First-principles data

the aqueous cleavage of the Si-O bond of SiF3-OSiH3 (a cluster model of SiO2) by acid hydrolysis with H3O⁺ (2 further explicit waters, etchant at 1 mol/L, associative path) was studied in PBE0-D3(BJ)/SMD//B3LYP-D4 (remark: this method missed its lab check; the vibrations don't confirm a saddle; probably too high, as the hydronium must stay beside the bond), where its G(TS1) − G(separated reactants) for Si–O formation at 25 °C equals 65.0 kJ mol⁻¹. the reaction IrF* → Ir* + F* on Al/Ir-terminated IrAl(110) precovered with 15.6 Al per nm² (1.02 nm² cell) was studied in harmonic transition-state theory on RPBE//rev-vdW-DF2 (remark: the surface itself rearranges; no saddle, as the path falls straight to the products), where its log10 of the backward rate constant in site⁻¹ s⁻¹ at 300 °C and unit coverages equals 2.1. antipolar Pbca HfO2 co-doped with 3.12% Al and 3.12% Y on the cation sublattice and charge-compensated by 1.56% vacancies on the O sublattice (stress-free, one quasi-random Hf30AlYO63 cell) was studied in GGA-PBEsol (remark: not checked against measurements), where its total energy relative to the ferroelectric orthorhombic phase (Pca21) equals -16.2 meV per formula unit. Interstitial oxygen (O_i) in monoclinic zirconia (space group P21/c, monoclinic) (net spin 0 μB at charge 0 and 1 μB at charge -1) was studied in DD-r²SCAN (remark: a lower electronic state was found; one charge is never the lowest (negative U); one vibration describes it poorly; from an extrapolated curve; such barriers missed their lab check, and real ones can be far lower), where its classical electron capture barrier at charge 0 from the configuration coordinate diagram equals 0.11 eV and its nonradiative electron capture barrier in the Marcus approximation, charge state 0 before capture equals 0.03 eV. An O atom (bonded to 2 In and 1 Ga at 1.90 to 2.10 Å) in amorphous In-Ga mixed oxide with a molar In-to-Ga ratio of 3:1 (defect-free, quenched sample 6) was studied in LAK on r²SCAN geometries (remark: such values missed their lab check; a learned potential made the glass), where its NQCC C_Q for ¹⁷O equals 4.96 MHz. A tantalum substitutional on hafnium (Ta_Hf) in ordered Hf0.5Zr0.5O2 (space group Pc, monoclinic) (net spin 1 μB at charge -2 and 0 μB at charge -3) was studied in HISS (remark: one charge is never the lowest (negative U)), where its mass-weighted displacement ΔQ between charge states -2 and -3 equals 8.49 amu^½ Å and its peak atomic displacement for the -2/-3 charge-state pair equals 0.53 Å. substitutional germanium on an copper site in a-Cu50Zr50 (mean over sites) was studied in PBEsol on r²SCAN geometries (remark: the same calculation in r2SCAN missed its lab check; a learned potential made the glass; some hops end in hardly any well; only 2 sites gave a value; sites were chosen for an easy hop of the host's atom), where its activation energy offset from copper self-diffusion by vacancy hopping (migration energy difference minus vacancy binding energy) equals -0.17 eV. The recoil ejection of Ru from the surface of Ru(0001), with a full layer of H in fcc hollows (kick along the outward normal to the Ru atom, which has 9 Ru-Ru and 3 Ru-H bonds to the surface and lies 1.04 Å below the highest atom, 1.01 nm² cell at 0 K, one trajectory after a recoil of 8.639 eV) was studied in r²SCAN molecular dynamics, where its local moment μ_Ru (within atomic spheres, t = 13.99 fs) equals 0.00 μB, its local moment μ_Ru (within atomic spheres, t = 27.19 fs) equals 1.78 μB, its local moment μ_Ru (within atomic spheres, t = 42.59 fs) equals 2.34 μB, its local moment μ_Ru (within atomic spheres, t = 57.99 fs) equals 2.09 μB, its local moment μ_Ru (within atomic spheres, t = 77.79 fs) equals 2.50 μB and its local moment μ_Ru (within atomic spheres, t = 104.19 fs) equals 2.84 μB.